Simulation summary

According to anisotropic Eliashberg theory in PBEsol, Hg3Zr [Pm-3m] has a superconducting temperature by anisotropic Eliashberg theory of 1.1 K. In experiments on it, the superconducting temperature is 3.28 K.

According to anisotropic Eliashberg theory in PBEsol, AlZn2Li [Pmmn] has a superconducting temperature by anisotropic Eliashberg theory of 0.0 K.